Simulation summary

According to HSE06, Cd at the Al position (Cd_Al) in 211 MAX phase Nb2AlC (1/8 substitution) has a density of states N(E) averaged over approximately E_F ± 0.4 eV of 0.312 states/eV per atom.
According to MS-PBEl, a neutral Al-on-Cu antisite defect (Al_Cu) in Cu2Al5 (R-3m) (49-atom supercell) has a density of states N(E) averaged over approximately E_F ± 0.4 eV of 0.341 states/eV per atom.
According to optB86b-vdW, A15 Mo3Pt has a density of states N(E) averaged over approximately E_F ± 0.4 eV of 1.015 states/eV per atom.
According to r2SCAN, a neutral Cu vacancy defect (Vac_Cu) in LaFe4Cu3O12 (Im-3) (40-atom supercell) (remark: doubtful) has a density of states N(E) averaged over approximately E_F ± 0.4 eV of 0.224 states/eV per atom, a spin polarization near the Fermi level of 18.80 %, a net magnetic moment of the simulation cell (spin only) of 26.85 μ_B and a largest local magnetic moment (spin contribution) of 3.248 μ_B.
At the r2SCAN level, BaAg2Al2 (P4/nmm) shows a density of states N(E) averaged over approximately E_F ± 0.4 eV of 0.576 states/eV per atom.
According to rVV10, Ta5WAs6 (Amm2) has a density of states N(E) averaged over approximately E_F ± 0.4 eV of 0.502 states/eV per atom.
At the HSE06 level, a neutral N vacancy defect (Vac_N) in Ba2AuN2 (P-1) (30-atom supercell) shows a density of states N(E) averaged over approximately E_F ± 0.4 eV of 0.330 states/eV per atom.
At the r2SCAN level, Ca2Pd3Al4Ge (P-4m2) shows a density of states N(E) averaged over approximately E_F ± 0.4 eV of 0.427 states/eV per atom.
At the LDA level, A15 Nb3Ga shows a density of states N(E) averaged over approximately E_F ± 0.4 eV of 1.304 states/eV per atom.
According to r2SCAN+rVV10, CaAg2Ga (Pnma) has a density of states N(E) averaged over approximately E_F ± 0.4 eV of 0.333 states/eV per atom.
At the r2SCAN+SOC level, AuCu I shows a density of states N(E) averaged over approximately E_F ± 0.4 eV of 0.287 states/eV per atom.
According to HSE06, a neutral Ag vacancy defect (Vac_Ag) (next to 10 Ag and 2 Pt) in PtAg7 (Fm-3m) (32-atom supercell) has a density of states N(E) averaged over approximately E_F ± 0.4 eV of 0.205 states/eV per atom.